r²SCAN with HSE06 band edges predicts that interstitial Cr (Cr$_{i}$) in sinoite (disilicon dinitride oxide) has a no. of unpaired electrons for defect charge +2 of 4, a no. of unpaired electrons for defect charge +1 of 5 and a no. of unpaired electrons for defect charge -2 of 2.